{"formula": "gas-phase reaction CH3CH2OH + Si(OCH3)(OSiH3)3 → CH3OH + Si(OSiH3)3(OCH2CH3)", "case": "second reactant: a molecular model of a methoxy group; surface modeled: silica", "xc": "transition-state theory with Eckart tunneling on ωB97M-V//ωB97X-D3(BJ)", "remark": "not checked against measurements", "log10 of the rate constant in cm³ molecule⁻¹ s⁻¹ (100 °C, high-pressure limit)": -27.3, "log10 of the rate constant in cm³ molecule⁻¹ s⁻¹ (200 °C, high-pressure limit)": -25.2, "log10 of the rate constant in cm³ molecule⁻¹ s⁻¹ (300 °C, high-pressure limit)": -23.7, "log10 of the rate constant in cm³ molecule⁻¹ s⁻¹ (400 °C, high-pressure limit)": -22.6}
{"formula": "monoclinic HfO2", "sg": "P21/c", "case": "P on O's site, on the O site with 4 Hf neighbours at a mean 2.20 Å, net spin 0 μB at charge +5 and 1 μB at charge +4, in a metastable form at charge +5", "xc": "DFT-HSE06", "remark": "it has rearranged away from the named sites; one charge is never the lowest (negative U); an unsure charge correction; the carrier moves to other atoms on the way, and a lower barrier may exist; one vibration describes it poorly; such barriers missed their lab check, and real ones can be far lower", "classical capture barrier from the configuration-coordinate curves (electron capture at charge +5) [eV]": 0.93, "Marcus capture barrier (electron capture at charge +5) [eV]": 0.18}
{"formula": "reaction Ni(dmap)2* → Ni(dmap)* + dmap* on Si-terminated NiSi2(111)", "case": "dmap: 1-dimethylamino-2-propoxide", "xc": "r2SCAN+rVV10//rev-vdW-DF2", "remark": "the same calculation in rev-vdW-DF2 missed its lab check", "activation barrier from the adsorbed reactant [eV]": 0.48, "energy of the transition state relative to the gas-phase reactant [eV]": -1.24}
{"formula": "V_O–F complex near the a-Al2O3/a-InGaZnO4 interface", "case": "2.0 Å into the amorphous Al2O3 from interface 2", "xc": "DFT-r2SCAN", "remark": "one site in one model; a lower structure may be missing; not checked against measurements", "binding energy (positive if bound) relative to a free F atom (Fermi level at the VBM of amorphous InGaZnO4) [eV]": 3.81, "binding energy (positive if bound) relative to a free F atom (Fermi level at mid-gap of amorphous InGaZnO4) [eV]": 4.57, "binding energy (positive if bound) relative to a free F atom (Fermi level at the CBM of amorphous InGaZnO4) [eV]": 5.32}
{"formula": "a-SiCN:H with 21 at.% H (modeled as Si46N32C26H28)", "case": "one N2 molecule", "xc": "r2SCAN on r2SCAN+rVV10 geometries", "remark": "not checked against measurements; the glass is a bond-switching model; for the intact gas, which may also react with the glass; may be too low, as a cell with no path isn't counted; in some cells the gas only turns or shifts at the saddle, or the gas is partly an ion, which semilocal DFT favours, or counted from a lower form of the glass, or the top is approximate, as no saddle converged", "barrier to diffusion (highest point of the easiest path through the glass, relative to the lowest site, median over 4 cells) [eV]": 2.07}
{"formula": "(10-14) CoCl2 surface", "case": "reaction Co(HCOO)* + Cl* + HCOOH(g) → Co(HCOO)2* + HCl(g) at a top Co atom (originally bonded to 5 Cl), 1.49 nm² cell", "xc": "HSE06-D3(BJ)//r2SCAN+rVV10", "remark": "not checked against measurements", "reaction energy of the ligand's uptake [eV]": 0.44}
{"formula": "reaction SiClI2* → SiClI* + I* on Si-terminated ZrSi2(021) (axes c < a < b)", "xc": "rev-vdW-DF2", "Si-I distance in the transition state (breaking bond) [Å]": 2.86, "magnitude of the transition state's imaginary frequency (rigid slab) [cm-1]": 111, "net Bader charge on the adsorbate in the transition state [e]": -0.47, "zero-point correction to the forward barrier [eV]": -0.02}
{"formula": "product complex for the gas-phase ligand-exchange reaction AlF3 + AlCl3 → AlClF2 + AlCl2F", "case": "singlet", "xc": "ωB97X-D3(BJ)", "Al-F distance (bond that the reaction forms) [Å]": 1.81, "Al-F Mayer bond order (bond that the reaction forms)": 0.62}
{"formula": "anatase TiO2 co-doped with 4 Al and 4 Sb on Ti sites per 8 formula units", "case": "lowest arrangement found, stress-free, space group P2/c", "xc": "r2SCAN+rVV10", "remark": "not checked against measurements", "effective coordination number of Sb": 5.9, "largest displacement of Sb from its ideal site [Å]": 0.08, "largest displacement of O from its ideal site [Å]": 0.07}
{"formula": "regular Si–Si linkage near the (001) Si/SiO2 interface (model #3)", "case": "1.6 Å into the Si from interface 1, total charge 0, reaction: Si-Si + H2O → Si-OH + H-Si", "xc": "r2SCAN+rVV10 + transition-state theory with a kT/h prefactor", "remark": "one path at one site in one model; may include a change elsewhere in the stack; not checked against measurements", "log10 of the zero-point-corrected forward rate per second (at 125 °C)": -22.4, "log10 of the zero-point-corrected forward rate per second (at 400 °C)": -7.7, "log10 of the zero-point-corrected reverse rate per second (at 125 °C)": -27.0, "log10 of the zero-point-corrected reverse rate per second (at 400 °C)": -10.5}
{"formula": "the reaction Rh(CH2CHCHCH2)Cp(g) + 5/6 chd(g) → Rh(s) + 3/2 C6H6(g) + CpH(g) + 4/3 H2(g)", "case": "chd: 1,3-cyclohexadiene", "xc": "r2SCAN+rVV10//rev-vdW-DF2", "remark": "this method missed its lab check, putting depositions too far uphill", "electronic reaction energy [eV]": -0.62, "reaction free energy with each gas at 1 bar (200 °C) [eV]": -2.09, "reaction free energy with each gas at 1 bar (300 °C) [eV]": -2.34, "reaction free energy with each gas at 1 bar (400 °C) [eV]": -2.59}
{"formula": "amorphous phase of In-Ga-Zn-O with 10:1:1 cation stoichiometry", "case": "O atom (bonded to 2 In and 1 Ga; 3.08 Å from the defect) at an O vacancy holding one H (charge -1; as H on metal; the missing O was bonded to 3 In; nearest metals Ga at 1.6 Å, In at 2.1 Å, In at 2.1 Å, In at 2.2 Å and In at 3.9 Å)", "xc": "HSE06 on r2SCAN geometries", "remark": "such values missed their lab check; a learned potential made the glass; it may ionize in a larger cell; metals trap two of the electrons, and in HSE06 such forms are almost never as stable as charge +1", "quadrupole coupling C_Q of ¹⁷O [MHz]": 5.65}
{"formula": "magnesium- and niobium-codoped wurtzite GaN, with 33.3% and 16.7% of cation sites occupied, respectively", "case": "stress-free, one quasi-random Ga24Mg16Nb8N48 cell, lowest unconstrained path found for polarization reversal in 48 formula units", "xc": "HSE06 on r2SCAN+rVV10 geometries", "remark": "not checked against measurements", "switching barrier [meV per formula unit]": 51.1}
{"formula": "clean Cu(111)", "case": "reaction RuO4 → RuO3* + O* at a full inhibitor layer of hexafluoroacetylacetone (enol) (bound by Hhfac → C5HO2F6* + ½ H2; 2.7 per nm²), 1.48 nm² cell, gas at 10 Pa", "xc": "transition-state theory on optB88-vdW//r2SCAN+rVV10", "remark": "not checked against measurements; an unconfirmed saddle; the inhibitors move aside, over an unknown barrier; the product can fall back, so it assumes a further step that takes 1 s; with estimated vibrations", "log10 of the net rate per site in s⁻¹, ignoring competing reactions (150 °C)": -10.4, "log10 of the net rate per site in s⁻¹, ignoring competing reactions (250 °C)": -8.3, "log10 of the net rate per site in s⁻¹, ignoring competing reactions (350 °C)": -6.9}
{"formula": "gaseous BCl2(NSi2H6)", "case": "name: dichloro(disilylamino)borane", "xc": "ωB97X-D3(BJ)", "zero-point energy [eV]": 1.790}
{"formula": "α-quartz SiO2(0001) with 9.7 geminal silanols per nm²", "case": "etch step (*O)Si(OH)3 + H2O(g) + H2O(g) → *OH + H2O(g) + Si(OH)4(g) (H2O breaking the last Si-O back bond, with a second H2O as the proton's relay; once the site has reacted with 1 H2O), 1.44 nm² cell", "xc": "HSE06-D3(BJ)//r2SCAN+rVV10 with a ωB97M-V cluster correction", "remark": "r2SCAN+rVV10 missed its lab check on barriers; a higher saddle may lie on the way", "activation barrier (from the adsorbed state) [eV]": 2.35, "transition-state energy (relative to the separated reactants) [eV]": 1.23, "reverse barrier (from the adsorbed products) [eV]": 2.18}
{"formula": "polar o-Hf0.5Zr0.5O2 with 18.8% of the cations replaced by Sb and 4.69% of the O sites left vacant as compensation", "case": "stress-free, one quasi-random Hf13Zr13Sb6O61 cell", "xc": "DFT-r2SCAN", "remark": "not checked against measurements", "calculated band gap (counting any defect levels) [eV]": 2.8}
{"formula": "SiO2 on Si0.75Ge0.25(001) biaxially strained to the Si lattice constant", "case": "Si atom (bonded to 3 Si at 2.34 to 2.39 Å and 1 As at 2.42 Å; bonded to the added As; 2.0 Å into the Si0.75Ge0.25 from the interface) at a Si dangling bond (backed by three Si) with As in place of the Si (charge 0; 0.6 Å into the Si0.75Ge0.25 from the interface) in a stack", "xc": "PBEsol ΔSCF on HSE06 geometries", "remark": "atoms' shifts narrowly missed their lab check; one small model of the interface; the alloy is an ordered stand-in; the frozen core made Si's shifts 12% too large in test molecules", "core-level Si 2p binding-energy shift (relative to the mean line inside the Si0.75Ge0.25 without the defect) [eV]": 0.18, "initial-state part of the Si 2p shift (relative to the mean line inside the Si0.75Ge0.25 without the defect) [eV]": 0.14, "final-state (screening) part of the Si 2p shift (relative to the mean line inside the Si0.75Ge0.25 without the defect) [eV]": 0.04}
{"formula": "the gas-phase ion-pair formation e⁻ + GaH3(C2H4) → GaH3⁻ + C2H4⁺ + e⁻", "xc": "PBE0-D3(BJ)//ωB97X-D3(BJ)", "remark": "not checked against measurements", "thermochemical threshold energy at 0 K [eV]": 10.24}
{"formula": "MeOH adsorbed on Si(100)-(2×1), with one F on each dimer atom", "case": "coverage 0.85 per nm², intact", "xc": "r2SCAN+rVV10", "remark": "not checked against measurements", "adsorption energy (negative if bound) [eV]": -0.59}
{"formula": "*CH2CHCH2 → *CH2CCH2 + *H over Mo(111)", "xc": "harmonic transition-state theory on rev-vdW-DF2", "remark": "this method missed its lab check on barriers", "log10 of the forward rate constant in s⁻¹ (200 °C)": 6.2, "log10 of the forward rate constant in s⁻¹ (300 °C)": 7.4, "log10 of the forward rate constant in s⁻¹ (400 °C)": 8.2, "log10 of the backward rate constant in s⁻¹ (300 °C, per site at unit coverages)": 5.4}
{"formula": "pristine TiN(100)", "case": "reaction [C5H7O2]* + Mo(PhEt)2 → [C5H7O2]Mo(PhEt)* + PhEt (Mo(PhEt)2 = bis(ethylbenzene)molybdenum) at a full inhibitor layer of acetylacetone (enol) (bound by Hacac → C5H7O2* + ½ H2; 3.4 per nm²), 1.78 nm² cell, gas at 10 Pa", "xc": "transition-state theory on rev-vdW-DF2//r2SCAN+rVV10", "remark": "not checked against measurements; a higher saddle may lie on the way; from a constrained structure, not a true saddle; the separated products may be too high; with estimated vibrations", "log10 of the net rate per site in s⁻¹, ignoring competing reactions (150 °C)": -47.9, "log10 of the net rate per site in s⁻¹, ignoring competing reactions (250 °C)": -39.1, "log10 of the net rate per site in s⁻¹, ignoring competing reactions (350 °C)": -33.1}
{"formula": "γ-InSe", "sg": "R3m", "case": "I_Se defect, on the 3a site with 3 In neighbours at a mean 2.65 Å, with the pure elements as reservoirs", "xc": "rev-vdW-DF2 with HSE06 band edges", "remark": "not checked against measurements", "formation energy with Fermi level in mid gap [eV]": 0.82, "most stable charge with Fermi level in mid gap [e]": 1}
{"formula": "hydroxyl-covered (0001) plane of α-phase Al2O3 with 15.3 × 10¹⁴ bridging OH groups per cm²", "case": "ordered monolayer of the silanetriol C18H40O3Si (O-H* + R-Si(OH)3 → O-Si(OH)2R* + H2O, R = octadecyl)", "xc": "rev-vdW-DF2", "remark": "this kind of calculation missed its lab check; the silanes aren't cross-linked", "packing density with the lowest energy per molecule (out of 3.41 and 5.11) [molecules/nm²]": 3.41}
{"formula": "amorphous phase of In-Ga-Zn-O with 1:4:1 cation stoichiometry", "case": "Ga atom (bonded to 4 O; 3.99 Å from the defect) at an O vacancy holding one H (charge -1; as H on metal; the missing O was bonded to 3 Ga; nearest metals Ga at 1.8 Å, Ga at 2.0 Å, Ga at 2.3 Å, In at 2.8 Å and Ga at 2.9 Å)", "xc": "DFT-r2SCAN", "remark": "such values missed their lab check; a learned potential made the glass; metals trap two of the electrons, and in HSE06 such forms are almost never as stable as charge +1; includes a lasting rearrangement of the glass", "quadrupole coupling C_Q of ⁷¹Ga [MHz]": -9.2, "field-gradient asymmetry η": 0.71}
{"formula": "gaseous EtCOOH", "case": "name: propionic acid", "xc": "ωB97X-D3(BJ)", "Hirshfeld charge on the CH3 group [e]": 0.03, "Hirshfeld charge on the CH2 group [e]": 0.04, "Hirshfeld charge on the C atom that bears no H [e]": 0.19, "Hirshfeld charge on the OH group [e]": 0.01, "Hirshfeld charge on the O atom that bears no H [e]": -0.28}
{"formula": "tellurobismuthite (Bi2Te3)", "case": "Cr_Bi defect", "xc": "r2SCAN+rVV10", "Bader charge of the Cr atom (defect charge 0) [e]": 1.05, "Bader charge of the Cr atom (defect charge -1) [e]": 0.96}
{"formula": "gaseous CFClI2⁻", "case": "doublet, anion of: chlorofluorodiiodomethane", "xc": "ωB97X-D3(BJ)", "zero-point energy [eV]": 0.205, "lowest harmonic wavenumber [cm-1]": 45, "highest harmonic wavenumber [cm-1]": 1043}
{"formula": "rocksalt-structured AlN with 8.33% of its cation sites taken by Zn and 4.17% by Ta", "case": "stress-free, one quasi-random Al42Zn4Ta2N48 cell", "xc": "r2SCAN+rVV10", "mean Bader charge of Al [e]": 2.54, "mean Bader charge of Ta [e]": 2.67, "mean Bader charge of Zn [e]": 1.21, "mean Bader charge of N [e]": -2.44}
{"formula": "gas-phase reaction TeH(SH) → TeH + SH", "xc": "ωB97M(2)//PBE0-D3(BJ)", "remark": "not checked against measurements; spin-orbit coupling is treated only roughly", "bond dissociation enthalpy at 298 K [kJ/mol]": 212.8}
{"formula": "pristine AlN(10-10)", "case": "surface N atom (bonded to H and 3 Al; level with the adsorbate-free surface's top heavy atom) beside reacted H2S (split into SH (on Al) and H (on N)), coverage 1.08 per nm²", "xc": "r2SCAN ΔSCF on r2SCAN+rVV10 geometries", "remark": "its lab check passed, but had no case like this; other products may be lower", "core-level N 1s binding energy (from the vacuum level of the adsorbate-free surface, calibrated to one measured line) [eV]": 402.31, "core-level N 1s binding-energy shift (relative to the substrate's own line) [eV]": 1.20, "initial-state part of the N 1s shift (relative to the substrate's own line) [eV]": 0.49, "final-state (screening) part of the N 1s shift (relative to the substrate's own line) [eV]": 0.71}
{"formula": "Rh(CH2CHCH)(CO)2* → Rh(CO)2* + CH2CHCH* on Si-terminated RhSi(011) (MnP-type, b < a < c)", "xc": "rev-vdW-DF2", "remark": "this method puts whole depositions too far uphill", "reaction energy (each species adsorbed separately) [eV]": -0.32}